First-principles data

At the scalar-relativistic MP2 level, the arsenic–yttrium neutral-atom pair in isolation (head-on approach along the lowest potential curve found, at the stated c.m. energy) (remark: not checked against measurements) shows a closest-approach distance at 3000 eV of 0.4368 Å. According to scalar-relativistic Hartree-Fock, the molybdenum–hafnium neutral-atom pair in isolation (head-on approach along the lowest potential curve found, at the stated c.m. energy) (remark: not checked against measurements) has a closest-approach distance at 300 eV of 0.934 Å, a closest-approach distance at 1000 eV of 0.703 Å and a closest-approach distance at 3000 eV of 0.519 Å. At the scalar-relativistic MP2 level, the silicon–gallium neutral-atom pair in isolation (head-on approach along the lowest potential curve found, at the stated c.m. energy) (remark: not checked against measurements) shows a closest-approach distance at 1 eV of 1.747 Å, a closest-approach distance at 3 eV of 1.638 Å, a closest-approach distance at 10 eV of 1.434 Å, a closest-approach distance at 30 eV of 1.183 Å, a closest-approach distance at 100 eV of 0.902 Å and a closest-approach distance at 1000 eV of 0.4728 Å. According to scalar-relativistic LDA, the oxygen–cesium neutral-atom pair in isolation (head-on approach along the lowest potential curve found, at the stated c.m. energy) (remark: not checked against measurements) has a closest-approach distance at 1 eV of 1.507 Å, a closest-approach distance at 3 eV of 1.445 Å, a closest-approach distance at 10 eV of 1.315 Å, a closest-approach distance at 30 eV of 1.146 Å, a closest-approach distance at 100 eV of 0.926 Å and a closest-approach distance at 300 eV of 0.699 Å. At the scalar-relativistic MP2 level, an isolated pair of neutral V and Cu atoms (lowest electronic state found, head-on collision, by centre-of-mass energy) (remark: not checked against measurements) shows a closest-approach distance at 3000 eV of 0.3596 Å. According to scalar-relativistic CCSD(T), the Li–Li pair (neutral atoms, isolated) (head-on approach along the lowest potential curve found, at the stated c.m. energy) (remark: not checked against measurements) has a closest-approach distance at 1 eV of 1.569 Å, a closest-approach distance at 30 eV of 0.590 Å, a closest-approach distance at 100 eV of 0.3657 Å, a closest-approach distance at 300 eV of 0.1962 Å and a closest-approach distance at 1000 eV of 0.0860 Å. At the scalar-relativistic r²SCAN level, an isolated pair of neutral He and Li atoms (lowest electronic state found, head-on collision, by centre-of-mass energy) (remark: not checked against measurements) shows a closest-approach distance at 1 eV of 1.302 Å, a closest-approach distance at 3 eV of 1.032 Å, a closest-approach distance at 10 eV of 0.771 Å, a closest-approach distance at 30 eV of 0.541 Å, a closest-approach distance at 100 eV of 0.3026 Å and a closest-approach distance at 300 eV of 0.1512 Å. At the scalar-relativistic CCSD(T) level, the molybdenum–rhodium neutral-atom pair in isolation (head-on approach along the lowest potential curve found, at the stated c.m. energy) (remark: not checked against measurements) shows a closest-approach distance at 10 eV of 1.509 Å, a closest-approach distance at 30 eV of 1.342 Å, a closest-approach distance at 100 eV of 1.120 Å, a closest-approach distance at 1000 eV of 0.684 Å and a closest-approach distance at 3000 eV of 0.4845 Å. At the scalar-relativistic MP2 level, an isolated pair of neutral Li and Se atoms (lowest electronic state found, head-on collision, by centre-of-mass energy) (remark: not checked against measurements) shows a closest-approach distance at 1000 eV of 0.2793 Å and a closest-approach distance at 3000 eV of 0.1656 Å. According to scalar-relativistic LDA, the carbon–calcium neutral-atom pair in isolation (head-on approach along the lowest potential curve found, at the stated c.m. energy) (remark: not checked against measurements) has a closest-approach distance at 1 eV of 1.414 Å, a closest-approach distance at 3 eV of 1.306 Å, a closest-approach distance at 10 eV of 1.120 Å, a closest-approach distance at 30 eV of 0.930 Å, a closest-approach distance at 100 eV of 0.722 Å and a closest-approach distance at 300 eV of 0.518 Å. According to scalar-relativistic PBE0, an isolated pair of neutral Ar and As atoms (lowest electronic state found, head-on collision, by centre-of-mass energy) (remark: not checked against measurements) has a closest-approach distance at 1 eV of 2.507 Å, a closest-approach distance at 3 eV of 2.003 Å, a closest-approach distance at 10 eV of 1.606 Å, a closest-approach distance at 30 eV of 1.320 Å, a closest-approach distance at 100 eV of 1.022 Å and a closest-approach distance at 300 eV of 0.751 Å. At the scalar-relativistic MP2 level, an isolated pair of neutral Mg and Fe atoms (lowest electronic state found, head-on collision, by centre-of-mass energy) (remark: not checked against measurements) shows a closest-approach distance at 3000 eV of 0.2807 Å. At the scalar-relativistic r²SCAN level, the gallium–tin neutral-atom pair in isolation (head-on approach along the lowest potential curve found, at the stated c.m. energy) (remark: not checked against measurements) shows a closest-approach distance at 1 eV of 1.955 Å, a closest-approach distance at 3 eV of 1.831 Å, a closest-approach distance at 10 eV of 1.619 Å, a closest-approach distance at 30 eV of 1.380 Å, a closest-approach distance at 100 eV of 1.114 Å and a closest-approach distance at 300 eV of 0.885 Å. At the scalar-relativistic CCSD(T) level, the boron–magnesium neutral-atom pair in isolation (head-on approach along the lowest potential curve found, at the stated c.m. energy) (remark: not checked against measurements) shows a closest-approach distance at 1000 eV of 0.2474 Å and a closest-approach distance at 3000 eV of 0.133 Å. According to scalar-relativistic MP2, the nitrogen–calcium neutral-atom pair in isolation (head-on approach along the lowest potential curve found, at the stated c.m. energy) (remark: not checked against measurements; the basis may hold a barely bound electron too tightly) has a closest-approach distance at 300 eV of 0.545 Å. According to scalar-relativistic MP2, the xenon–gold neutral-atom pair in isolation (head-on approach along the lowest potential curve found, at the stated c.m. energy) (remark: not checked against measurements) has a closest-approach distance at 3000 eV of 0.573 Å. At the scalar-relativistic LDA level, the argon–scandium neutral-atom pair in isolation (head-on approach along the lowest potential curve found, at the stated c.m. energy) (remark: not checked against measurements) shows a closest-approach distance at 1000 eV of 0.4697 Å and a closest-approach distance at 3000 eV of 0.3062 Å. According to scalar-relativistic ωB97M-V, the rubidium–osmium neutral-atom pair in isolation (head-on approach along the lowest potential curve found, at the stated c.m. energy) (remark: not checked against measurements) has a closest-approach distance at 300 eV of 0.943 Å, a closest-approach distance at 1000 eV of 0.698 Å and a closest-approach distance at 3000 eV of 0.514 Å. At the scalar-relativistic CCSD(T) level, the krypton–iodine neutral-atom pair in isolation (head-on approach along the lowest potential curve found, at the stated c.m. energy) (remark: not checked against measurements) shows a closest-approach distance at 1 eV of 2.627 Å, a closest-approach distance at 3 eV of 2.308 Å, a closest-approach distance at 10 eV of 1.940 Å, a closest-approach distance at 30 eV of 1.594 Å, a closest-approach distance at 100 eV of 1.247 Å and a closest-approach distance at 300 eV of 0.953 Å. At the scalar-relativistic CCSD(T) level, an isolated pair of neutral Mg and Ta atoms (lowest electronic state found, head-on collision, by centre-of-mass energy) (remark: not checked against measurements; lacks spin-orbit coupling, which matters here) shows a closest-approach distance at 3 eV of 2.000 Å, a closest-approach distance at 10 eV of 1.642 Å, a closest-approach distance at 30 eV of 1.320 Å and a closest-approach distance at 100 eV of 1.019 Å. According to scalar-relativistic MP2, the oxygen–palladium neutral-atom pair in isolation (head-on approach along the lowest potential curve found, at the stated c.m. energy) (remark: not checked against measurements) has a closest-approach distance at 1 eV of 1.409 Å, a closest-approach distance at 3 eV of 1.351 Å, a closest-approach distance at 10 eV of 1.231 Å, a closest-approach distance at 30 eV of 1.064 Å, a closest-approach distance at 100 eV of 0.842 Å and a closest-approach distance at 300 eV of 0.647 Å. According to scalar-relativistic Hartree-Fock, the nitrogen–vanadium neutral-atom pair in isolation (head-on approach along the lowest potential curve found, at the stated c.m. energy) (remark: not checked against measurements) has a closest-approach distance at 3 eV of 1.305 Å, a closest-approach distance at 10 eV of 1.111 Å, a closest-approach distance at 30 eV of 0.926 Å, a closest-approach distance at 100 eV of 0.722 Å, a closest-approach distance at 300 eV of 0.544 Å and a closest-approach distance at 1000 eV of 0.3483 Å. At the scalar-relativistic PBE0 level, an isolated pair of neutral Ag and Hf atoms (lowest electronic state found, head-on collision, by centre-of-mass energy) (remark: not checked against measurements) shows a closest-approach distance at 300 eV of 0.952 Å, a closest-approach distance at 1000 eV of 0.722 Å and a closest-approach distance at 3000 eV of 0.532 Å. At the scalar-relativistic MP2 level, the cobalt–cadmium neutral-atom pair in isolation (head-on approach along the lowest potential curve found, at the stated c.m. energy) (remark: not checked against measurements) shows a closest-approach distance at 1 eV of 2.052 Å, a closest-approach distance at 3 eV of 1.871 Å, a closest-approach distance at 10 eV of 1.624 Å, a closest-approach distance at 100 eV of 1.087 Å and a closest-approach distance at 300 eV of 0.837 Å.